Calculated properties

compound; case; functional; remark; relative change in interlayer spacing from the bulk value for cation layers 7 and 8 (layer 1 at the positive face of the polarisation) [%]
free-standing (101) slab of polar orthorhombic (Pca21) ZrO2 with 8 cation layers; polar axis c, in-plane lattice relaxed, with areas as cut, bare, faces named by its polarization as cut; r2SCAN+rVV10; "this method missed its lab check; the film left that phase as it relaxed, and what it became depends on the search"; -28.3